Computed values

Crystal & Space group & System & Method & Formation energy [eV] \\
\hline
TiAs2O5 & P21 & neutral oxygen vacancy (V_{O}), oxygen-rich environment & HSE06 & 2.93 \\
Gd8Si4O19 & P21 & neutral silicon vacancy (V_{Si}), silicon-rich environment & r²SCAN & 0.38 \\
Rb2AgVSe4 & Fddd & neutral Ag vacancy, Ag-rich & r2SCAN+rVV10 & 1.23 \\
Sc2Se2S & C2/m & neutral Sc vacancy, Sc-rich & r²SCAN & 7.48 \\